DFT results

* low-density a-InGaZnO<sub>4</sub> model with ρ = 4.75 g·cm⁻³, In atom (neighbours O at 2.06, 2.09, 2.18, 2.20 and 2.23 Å; nearest metal Zn at 2.95 Å; 6.76 Å from the defect) at an O vacancy with one H 3.1 Å away (charge 0; as H on metal; the missing O was bonded to 1 In, 1 Ga and 1 Zn; the metals nearest to the vacant site are In at 1.7 Å, Zn at 2.2 Å, Zn at 3.2 Å, In at 3.4 Å and Ga at 3.4 Å): r2SCAN (remark: a learned potential made the glass; this form is never the stable one in HSE06) s-channel spin population in the atom's projector augmented-wave sphere 0.001 electrons, on-site p spin magnetisation within the PAW radius 0.000 electrons, d-orbital spin population in the atom's PAW sphere 0.000 electrons